First-principles data

Crystal & Symmetry & Method & V-site V$_{zz}$ [×10²¹ V/m²] & Electric field gradient asymmetry η at the vanadium nucleus & V quadrupolar coupling magnitude [MHz] & Highest pure quadrupole resonance frequency of vanadium [MHz] & Mn-site V$_{zz}$ [×10²¹ V/m²] & Electric field gradient asymmetry η at the manganese nucleus \\
\hline
orthorhombic VMn$_{2}$Pd$_{6}$ & Fmmm & DFT-r2SCAN & -1.40 & 0.90 & 1.76 & 0.345 & -1.67 & 0.15 \\